DFT results

* bixbyite indium(III) oxide, Cl–vacancy pair moving on the O sublattice, path: the lowest for long-range travel, charge +3: hybrid DFT (HSE06) (remark: a rival form or path lies close; not checked against measurements) lowest principal value of the migration dipole tensor, P_saddle − ⟨P_ground⟩ with the ground state averaged over its orientations (positive when it dilates the lattice) -2.5 eV, intermediate principal value of the saddle-point elastic dipole tensor relative to the orientation-averaged ground state (positive = expansive) 7.5 eV, maximum eigenvalue of the elastic dipole difference P_saddle − ⟨P_gs⟩, with ⟨ ⟩ the average over orientations (positive = expansive) 15.8 eV